We ran HSE06 on a slab model of the (100) surface of Mg$_2$LaZn$_2$ (about 9 Å thick, orientation given in the ordered crystal's axes, with scandium in place of the outermost lanthanum) and found that its work function is 3.54 eV. We ran r2SCAN on the (11$\bar{2}$0) surface of ZnAlPS in R3m (d$_{slab}$ = 9.6 Å) and found that its electron affinity χ is 3.92 eV. When the (1 0 0) surface of Rh$_2$In$_2$Sn in P4/mbm (d$_{slab}$ = 10.6 Å) is calculated with HISS+SOC, the work function is 4.54 eV. We ran PBEsol on RaPo in Fm$\bar{3}$m and found that its computed band-gap energy is 1.49 eV.